DFT results

| crystal | space group | system | method | remark | result |
|---|---|---|---|---|---|
| Al2Cu | No. 140 | fluorine atoms inserted at random interstitial positions, 6.2 for every 100 atomic sites of the perfect crystal | GGA-PBEsol | - | d_min(F–F) 4.25 Å; smallest separation between any fluorine atom and its nearest copper neighbour 3.16 Å; smallest separation between any fluorine atom and its nearest aluminum neighbour 1.78 Å; d_min(Cu–Cu) 2.43 Å; smallest separation between any copper atom and its nearest aluminum neighbour 2.46 Å; d_min(Al–Al) 2.62 Å |
| CoCl2(10-14) with an extra CoCl2 formula unit | - | reaction Co* + 2 Cl* + 2 Hhfac(g) → Co(hfac)2(g) + 2 HCl(g) at the added Co atom (originally bonded to 4 Cl), surface unit cell of 1.49 nm² | rev-vdW-DF2//r2SCAN+rVV10 | r2SCAN+rVV10 missed its lab check on which materials etch; another spin state is close in energy | overall reaction energy per atom removed 0.66 eV |